Computed values

amorphous SiO2 with 4.1 OH per nm², reaction tBuCOOH → O2CtBu* + H* (by O-H scission, opening one of the surface's Si-O bonds; tBuCOOH = pivalic acid), 1.45 nm² cell, gas at 10 Pa
functional: transition-state theory on ωB97M-V//r2SCAN+rVV10
remark: r2SCAN+rVV10 missed its lab check on sticking probabilities; one patch of a glass that a learned potential made; the product can fall back, so it assumes a further step that takes 1 s; the slab has a lower form; with estimated vibrations
base-10 logarithm of the per-site net rate in s⁻¹ at 150 °C, assuming no competing reactions: -5.2
base-10 logarithm of the per-site net rate in s⁻¹ at 250 °C, assuming no competing reactions: -6.9
base-10 logarithm of the per-site net rate in s⁻¹ at 350 °C, assuming no competing reactions: -8.2
base-10 logarithm of the per-site net rate in s⁻¹ at 450 °C, assuming no competing reactions: -9.1